Simulation summary

Within r2SCAN+rVV10 on r2SCAN geometries, interstitial W in amorphous Ta3N5 (mean over cells' lowest sites) (remark: not checked against measurements; a learned potential made the glass; charge or spin leaves the guest in some cells; an electronic state is unsure; a charge between them is left out, as it didn't stay on the guest) is found to have a transition level ε(4+/6+) measured from the VBM of 1.26 eV.